First-principles data

chalcopyrite ZnSiAs2 in I-42d
functional: DFT-r2SCAN
high-frequency edge of the phonon DOS: 419 cm^-1
highest longitudinal-optic mode frequency at the Brillouin zone centre: 408 cm^-1
centroid of the phonon DOS: 215 cm^-1
first-moment Debye temperature: 413 K
maximum phonon gap width Δω_max: 122 cm^-1
phonon zero-point energy E_ZP: 40.1 meV/atom
experiment: Debye temperature 336 K (chalcopyrite)

TaRhGe in Pnma
functional: DFT-r2SCAN
remark: may be too low, without LO-TO splitting
high-frequency edge of the phonon DOS: 297 cm^-1